First-principles data

Task: estimate the DFT (PBEsol) result for Al<sub>5</sub>N<sub>2</sub>PAs<sub>2</sub> (R3m, rhombohedral) (R3m ordering, 30% unlike pairs).
Answer: formation enthalpy -0.51 eV atom⁻¹

Task: estimate the r2SCAN meta-GGA result for Nb<sub>5</sub>TaC<sub>3</sub>Se<sub>6</sub> (Cm, monoclinic) (remark: doubtful: it includes the strain energy of another functional's geometry).
Answer: formation enthalpy -0.93 eV atom⁻¹

Task: estimate the PET-OMAD-S (machine-learned potential) result for ordered PbS₀.₂₅Se₀.₂₅Te₀.₅ (I4/mmm).
Answer: formation enthalpy -0.42 eV atom⁻¹

Q: What does r2SCAN meta-GGA give for pyrochlore lead pyrotantalate (Fd-3m, cubic)?
A: The formation enthalpy is -2.49 eV atom⁻¹.

Task: estimate the PET-OMat-S (machine-learned potential) result for Pd<sub>6</sub>RhCr (P4/mmm, tetragonal) (remark: not the ground state).
Answer: formation enthalpy 0.01 eV atom⁻¹

Task: estimate the optB88-vdW result for Os8Al (I4/mmm) (remark: doubtful: it includes the strain energy of another functional's geometry).
Answer: formation enthalpy 0.48 eV atom⁻¹

Q: What does rSCAN give for PtHf<sub>3</sub>S<sub>8</sub> (P-3m1, trigonal) (remark: doubtful: it includes the strain energy of another functional's geometry)?
A: The formation enthalpy is -1.48 eV atom⁻¹.

Task: estimate the r2SCAN meta-GGA result for Fe<sub>2</sub>Np (Fd-3m, cubic) (remark: doubtful: the run may have ended in a false, metastable or unconverged electronic or spin state).
Answer: formation enthalpy 0.27 eV atom⁻¹

Task: estimate the PET-OMat-S (machine-learned potential) result for GaNiPdSc (P6<sub>3</sub>mc, hexagonal).
Answer: formation enthalpy -0.69 eV atom⁻¹

Task: estimate the PET-MAD-S 1.6 (machine-learned potential) result for AgCaAsS<sub>4</sub> (I-4, tetragonal) (I-4 ordering, 78% unlike pairs).
Answer: formation enthalpy -0.75 eV atom⁻¹

Task: estimate the r2SCAN meta-GGA result for Ag<sub>3</sub>Hf (P4/nmm, tetragonal).
Answer: formation enthalpy -0.02 eV atom⁻¹

Q: What does HSE06 hybrid DFT give for Mg<sub>2</sub>CdHf (P4/mmm, tetragonal)?
A: The formation enthalpy is 0.05 eV atom⁻¹.

Task: estimate the r2SCAN meta-GGA result for Mg<sub>2</sub>NbZr<sub>3</sub>C<sub>2</sub> (P3m1, trigonal).
Answer: formation enthalpy -0.50 eV atom⁻¹

Q: What does SCAN+rVV10 give for ScLaP<sub>2</sub> (R-3m, rhombohedral) (remark: doubtful: it includes the strain energy of another functional's geometry)?
A: The formation enthalpy is -1.68 eV atom⁻¹.

Task: estimate the r2SCAN meta-GGA result for Au<sub>8</sub>Pt<sub>3</sub> (C2/m, monoclinic).
Answer: formation enthalpy 0.03 eV atom⁻¹

Task: estimate the MS-PBEl result for Hg<sub>2</sub>Cd<sub>5</sub>Te<sub>7</sub> (R3m, rhombohedral) (remark: doubtful: it includes the strain energy of another functional's geometry).
Answer: formation enthalpy -0.39 eV atom⁻¹